Calculations on ordered Na3OBr0.5Cl0.5 (space group Fm-3m, cubic) with DFT-LDA yield a calculated max. energy gap near EF of 1.964 eV and a calculated occupied-unoccupied gap of 1.964 eV.
With DFT (PBE), we obtain for the (010) surface plane of Al3PAsSb (space group Cm, monoclinic) (film thickness 4.1 Å) an ionization energy of 5.38 eV.
With optB88-vdW, we obtain for an antimony-for-selenium substitution (Sb_Se) in ordered GaTe0.25Se0.25S0.5 (space group P3m1, trigonal) (site fraction 1/4) (remark: doubtful: it includes the strain energy of another functional's geometry) a ΔE_sub of 1.96 eV.
Calculations on In2AuAgO4 (space group P-6m2, hexagonal) with r2SCAN meta-GGA (remark: doubtful) yield a DOS within ~0.2 eV of EF of 0.036 states/eV per atom.
With DFT (PBEsol), we obtain for YIn3Al4O12 (space group R3) an electron effective mass of 0.31 m_0.
Calculations on Ag substituting for Co in H2CoO2 (space group C2/m) (1 in 6) with r²SCAN+rVV10 yield a ΔE_sub of 2.30 eV.
With DFT (PBE), we obtain for the (110) surface of AlTaO4 (space group C2/m) (3.6 Å film) an ionization energy of 7.31 eV.
With rev-vdW-DF2, we obtain for a two-dimensional (2D) nanosheet of PbSe (space group Cmcm, orthorhombic) (layer count 3) a cleavage energy Ecl of 0.46 J m⁻².